Simulation summary

| compound | symmetry | system | method | average P–O bond length over 4 bonds to the defect P [Å] | bond length r(O–O) in the defect center [Å] |
|---|---|---|---|---|---|
| ZrSiO4 (zirconium silicate) | I41/amd | vacancy–P complex (VSi–PSi), Cs geometry, charge q = 0 | HSE06 at r²SCAN's lattice | 1.540 | 1.292 |